formula	space group	system	method	remark	V/N [A^3/atom]
Rh2Ni3	Immm	-	HSE03	doubtful: the cell isn't fully relaxed	12.5
TiAuIn2	P4/mmm	-3.6% uniaxial strain parallel to [001]	PET-OMat-S (machine-learned potential)	-	19.5